Calculated properties

Task: estimate the r2SCAN+rVV10 result for Rb2EuCl4 in I4/mmm.
Answer: average Bader volume of Rb 31.3 Å3, average Bader volume of Eu 19.0 Å3 and average Bader volume of Cl 38.1 Å3

Q: What does r2SCAN+rVV10 give for rhombohedral Pt3Au3Te8 in No. 166?
A: The average Bader volume of Pt is 21.0 Å3, the average Bader volume of Au is 27.2 Å3 and the average Bader volume of Te is 28.7 Å3.

Task: estimate the r2SCAN+rVV10 result for tetragonal PaPuSe4 in No. 123.
Answer: average Bader volume of Pa 20.0 Å3, average Bader volume of Pu 20.6 Å3 and average Bader volume of Se 29.3 Å3

Q: What does r2SCAN+rVV10 give for rhombohedral La8IrAs3Te4 in No. 166?
A: The average Bader volume of La is 23.6 Å3, the average Bader volume of Ir is 36.2 Å3, the average Bader volume of As is 35.7 Å3 and the average Bader volume of Te is 42.8 Å3.

Task: estimate the r2SCAN+rVV10 result for rhombohedral Cs4La3CeTe8 in No. 166.
Answer: average Bader volume of Cs 41.2 Å3, average Bader volume of La 24.1 Å3, average Bader volume of Ce 23.4 Å3 and average Bader volume of Te 52.6 Å3

Task: estimate the r2SCAN meta-GGA result for CsRb2PaO4 in C2/m.
Answer: average Bader volume of Cs 32.5 Å3, average Bader volume of Rb 26.7 Å3, average Bader volume of Pa 16.8 Å3 and average Bader volume of O 16.9 Å3

Task: estimate the r2SCAN+rVV10 result for Bi10Te3 in R-3m.
Answer: average Bader volume of Bi 34.3 Å3 and average Bader volume of Te 38.8 Å3

Q: What does r2SCAN meta-GGA give for tetragonal HfNi6Sn in No. 123?
A: The average Bader volume of Hf is 11.9 Å3, the average Bader volume of Ni is 12.3 Å3 and the average Bader volume of Sn is 14.8 Å3.

Q: What does r2SCAN+rVV10 give for Sr3AlSb3 in Pnma?
A: The average Bader volume of Sr is 21.3 Å3, the average Bader volume of Al is 12.4 Å3 and the average Bader volume of Sb is 52.3 Å3.

Q: What does r2SCAN meta-GGA give for monoclinic Sr2ZnAl in No. 11?
A: The average Bader volume of Sr is 24.6 Å3, the average Bader volume of Zn is 40.8 Å3 and the average Bader volume of Al is 39.5 Å3.

Q: What does r2SCAN meta-GGA give for OsSi4As4 in P1?
A: The average Bader volume of Os is 21.3 Å3, the average Bader volume of Si is 13.0 Å3 and the average Bader volume of As is 24.1 Å3.

Task: estimate the r2SCAN+rVV10 result for tetragonal CsK2TaPo4 in No. 121.
Answer: average Bader volume of Cs 39.8 Å3, average Bader volume of K 24.6 Å3, average Bader volume of Ta 20.8 Å3 and average Bader volume of Po 58.5 Å3